Simulation summary

Fe6Pd8CoNi (Cmmm) by DFT-r2SCAN (remark: doubtful: it includes the strain energy of another functional's geometry) -> mixing energy relative to Fe3Pd4Ni and Fe3Pd4Co in the I4/mmm structure -1.022 meV atom⁻¹